Calculations on Y2Ir6AlB3 [P-6m2] with DFT-LDA (remark: doubtful: it includes the strain energy of another functional's geometry) yield a formation energy of -0.6 eV per atom.
With PET-OMat-S (machine-learned potential), we obtain for ordered Sn0.6Ge0.4Se2 [C2/m] (remark: doubtful: it includes the strain energy of another functional's geometry) a formation energy of -0.2 eV per atom.
Calculations on Pb6S2TeSe3 [Cm] with r²SCAN yield a formation energy of -0.6 eV per atom.
With PET-OMAD-S (machine-learned potential), we obtain for PtCuAl6 [Pmmm] a formation energy of -0.3 eV per atom.
Calculations on In4AlAs2Sb3 [Imm2] with r²SCAN yield a formation energy of -0.3 eV per atom.
With rev-vdW-DF2, we obtain for La5IrGa2 [Pbam] (remark: doubtful: it includes the strain energy of another functional's geometry) a formation energy of -0.5 eV per atom.
Calculations on Mg4PtPdGe2 [P-6m2] with r2SCAN+SOC (remark: doubtful: it includes the strain energy of another functional's geometry) yield a formation energy of -0.5 eV per atom.
Calculations on Ba6Au3AsP2 [Immm] with PET-OMat-S+D3(BJ) (machine-learned potential) yield a formation energy of -0.9 eV per atom.